Computed values

Compound, Symmetry, System, Method, Remark, Formation energy [eV]
tetragonal AgGaAl5, "P4/mmm, no. 123", "neutral Ag vacancy, 28-atom cell, from the pure elements", LAK, doubtful: it includes the strain energy of another functional's geometry, 0.8